DFT results

crystal	space group	functional	remark	bulk elastic modulus [GPa]	lab value
RbNaPtH2	R3m	LDA	-	14	-
monoclinic InGa3NAs3	Pm	HSE06	-	80	-
trigonal NaLiPdF6	P312	SevenNet-0 (machine-learned potential)	-	32	-
tetragonal IrPt4	I4/m	PET-OMat-S (machine-learned potential)	-	251	-
hexagonal LuCuCd	P6_3/mmc	PBEsol	-	79	-
tetragonal MgSc2Ti	P4/mmm	MACE-MPA-0 (machine-learned potential)	doubtful: it relaxed to a cell whose proportions differ from the given one's by over 8%	57	-
tetragonal LaRu2GeP	I4mm	PET-OMat-S (machine-learned potential)	-	118	-
tetragonal HfZrZnIn	I4/mmm	PET-OMAD-S (machine-learned potential)	-	103	-
tetragonal LaCu3Si	P4mm	MACE-MPA-0 (machine-learned potential)	-	88	-
hexagonal CaHgO2	P6_3/mmc	PBEsol	-	75	-
trigonal SrSi2	P-3m1	PET-OMAD-S (machine-learned potential)	-	55	SrSi2 (SrSi2 type, P4332): bulk modulus = 50.3 GPa
RuSi	Pnma	PBEsol	-	242	-
cubic Ca4Cu	Pm-3m	MACE-MPA-0 (machine-learned potential)	-	21	-
tetragonal La2Cu	I4/mcm	HSE06	-	35	-
cubic ordered InP0.875As0.125	F-43m	PET-MAD-S 1.6+D3(BJ) (machine-learned potential)	-	65	-
hexagonal Cs2AgAuTe2	P-6m2	PBEsol	-	29	-